## LaRuF7 in Cmmm
r2SCAN+rVV10 results
crystal density: 4.38 g cm⁻³
formation energy with respect to competing phases: 141 meV per atom
cohesive energy E$_c$: 4.87 eV per atom
DOS at E$_F$: 0.18 per eV per atom

## CaCu$_3$MnTc$_3$O$_{12}$ in R$\bar{3}$
r2SCAN+U results
magnetization M: 0.15 μ_B/atom

## Sr$_2$MoO$_4$ in P2$_1$/c
r2SCAN+U results
rigidity modulus: 58 GPa
modulus of elasticity: 151 GPa

## Ca3FeRhO6 in R-3c, (11-20) surface
r2SCAN+U results
E$_{surf}$: 1.06 J/m2

## Ni$_2$HfO$_3$(O$_2$) in Pnnm
DFT-HSE06 results
max. atomic moment: 1.69 μB
μ$_{0M}$: 0.00 T
energy of the lowest non-ferromagnetic order relative to the ferromagnetic state: -8 meV per magnetic atom

## ordered CoIn$_{0.5}$Al$_{0.5}$O$_3$ in C2/m
r2SCAN+U results
magnetization M: 0.00 μ_B/atom

## MnP-type ferrous sulfide
r2SCAN+rVV10 results
E$_f$: -0.50 eV per atom
measured: FeS (pyrrhotite-α): formation enthalpy -100 kJ/mol (298 K)

## NiCuSi$_2$ in P$\bar{4}$2m
DFT-r2SCAN results
crystal density: 5.89 g cm⁻³
formation energy with respect to competing phases: 21 meV per atom
cohesive energy E$_c$: 4.73 eV per atom
DOS at E$_F$: 0.26 per eV per atom

## Sr$_2$NbMoO$_6$ in P2$_1$/c
DFT-HSE06 results
magnetization M: 0.00 μ_B/atom

## Hf$_2$Ti$_2$Pd in I4/mmm, non-spin-polarized
DFT-r2SCAN results
crystal density: 10.10 g cm⁻³
cohesive energy E$_c$: 5.50 eV per atom
DOS at E$_F$: 0.785 per eV per atom

## ZrSeF$_2$ in P$\bar{1}$
r2SCAN+rVV10 results
average volume per atom: 17.2 Å^3/atom

## NbCoB in P$\bar{6}$2m
DFT-r2SCAN results
crystal density: 8.19 g cm⁻³
formation energy with respect to competing phases: 9 meV per atom
cohesive energy E$_c$: 6.34 eV per atom
DOS at E$_F$: 0.34 per eV per atom

## SrInRhO4 in P21/m
DFT-r2SCAN results
crystal density: 6.11 g cm⁻³
cohesive energy E$_c$: 4.90 eV per atom

## ZrF4 in Cmme
r2SCAN+rVV10 results
bulk modulus K: 73 GPa

## FePd6Au in P4/mmm, (113) surface
DFT-r2SCAN results
workfunction: 4.94 eV

## Cr$_4$Si$_3$ in P2/m
DFT-r2SCAN results
average volume per atom: 12.3 Å^3/atom